First-principles data

Calculations on CdMg₃Se₂STe in Cm, No. 8 with DFT-PBEsol yield a calculated VBM–CBM gap of 1.6 eV.
Calculations on InSbO4 in I41/amd with DFT-PBEsol yield a G_VRH of 28.43 GPa, a VRH Young's modulus of 79.94 GPa, a single-crystal elastic constant C11 of 207.6 GPa, a single-crystal elastic constant C12 of 79.42 GPa and a single-crystal elastic constant C13 of 110.7 GPa.
With RPA@r²SCAN, we obtain for Al₃InTe₄ in Pm3̄m, No. 221 a ΔHf of -0.3 eV/atom.
Calculations on Mg₄Rh₄PbSi₃ in I4mm, No. 107 with r²SCAN+SOC yield a mean atomic volume of 17 Å³/atom.
With DFT-HSE06, we obtain for ScInAuAl in Pmmm, No. 47 a calculated VBM–CBM gap of 0.0 eV.
Calculations on SrMgAl₄ in P6/mmm, No. 191 (+1% uniaxial deformation along [112̄0]) with DFT-PBEsol (remark: doubtful: the k-mesh, or the interpolation on it, may be too coarse) yield an E_strain of 0.315 meV/atom and a uniaxial tensile stress (negative in compression) of 0.476 GPa.
With DFT-r2SCAN, we obtain for Cs₂GaCl₅ in I4mm, No. 107 an average electronic part of the relative permittivity of 2.485, a mean long-wavelength refractive index of 1.576 and a double refraction (ne − no) of -0.035.
With PBEsol+D3, we obtain for Rb₂AuH₅ in I4mm, No. 107 a calculated VBM–CBM gap of 1.6 eV.